compound; symmetry; case; functional; remark; result
Rh(hfac)(CO)2 adsorbed on Rh(211) precovered with 4.5 Si per nm²; -; 1.78 nm² cell, hfac: hexafluoroacetylacetonate; rev-vdW-DF2; "this method missed its lab check on clean surfaces; it binds differently on the clean surface"; coverage-induced change in adsorption energy from the clean surface (positive if weaker) 0.49 eV
ZrB2; P6/mmm; Ge on Zr's site; r²SCAN; -; "q_Bader(Ge) 0.57 e; atomic magnetic moment of germanium 0 μB; relaxation volume 0.3 Å³; shortest germanium-boron distance 2.57 Å; shortest germanium-zirconium distance 3.13 Å"
amorphous In-Ga-O with In:Ga = 1:5; -; "In atom (neighbours O at 2.12, 2.15, 2.16, 2.20, 2.22 and 2.26 Å; nearest metal Ga at 3.09 Å; 4.85 Å from the defect) at an O vacancy holding one H (charge 0; as H on metal; the missing O was bonded to 1 In and 2 Ga; nearest metals Ga at 1.9 Å, In at 2.2 Å, Ga at 2.3 Å, Ga at 3.1 Å and Ga at 3.5 Å)"; HSE06 on r2SCAN geometries; "a learned potential made the glass; this form is never the stable one in HSE06"; "local s spin magnetization inside the PAW sphere 0.003 electrons; p spin population ρ_p inside the atom's PAW sphere 0.002 electrons; d-projected spin population within the atomic PAW sphere 0.001 electrons"
wurtzite AlN; -; oxygen interstitial, μ_tot(q = 0) = 0 μB, μ_tot(q = -1) = 1 μB; r²SCAN; "one charge is never the lowest (negative U); one vibration describes it poorly; from an extrapolated curve; such values missed their lab check"; Huang–Rhys factor on the q = -1 potential energy surface, starting from the q = 0 structure 79
HfSiO4; I4_1/amd; fluorine-for-oxygen substitution neighboring a phosphorus-for-silicon substitution, most stable configuration of each charge state; DD-r2SCAN; not checked against measurements; "algebraically smallest eigenvalue of P_ij, the elastic dipole tensor, in the 0 charge state (positive if the crystal expands) 0.4 eV; second-largest principal component of the elastic dipole tensor for charge state 0 (positive if the defect expands the lattice) 2.4 eV; largest eigenvalue of the defect force-dipole tensor at charge 0 (positive when the defect expands the lattice) 8.5 eV"
(20-25)[1-210] STGB in hcp Ti; -; -; RPBE; "the same calculation in r2SCAN missed its lab check; may depend on the cell's size"; excess energy of the grain boundary per unit area 0.597 J m⁻²
non-crystalline In2O3; -; "O atom (bonded to 4 In; 3.75 Å from the defect) at interstitial H (charge -1; as H on metal; nearest metals In at 2.1 Å, In at 2.2 Å, In at 2.4 Å, In at 2.5 Å and In at 3.2 Å)"; r²SCAN; "such values missed their lab check; a learned potential made the glass; usually not the lowest form at this charge; includes a lasting rearrangement of the glass"; "C_Q (e²qQ/h) of ¹⁷O -1.56 MHz; asymmetry parameter η of the electric field gradient tensor 0.66"
pristine monoclinic ZrO2(-111); -; etch step ClF3(g) → ClF2 (on 1 O) + F (on 1 Zr) (ClF3 breaking its Cl-F bond), in-plane cell area of 1.33 nm²; rev-vdW-DF2//r2SCAN+rVV10; not checked against measurements; "E_rxn (product minus isolated reactants) -1.53 eV; ΔE of the same dissociation, separated reactants to lowest-energy product found, bonding not necessarily as in the equation -3.01 eV"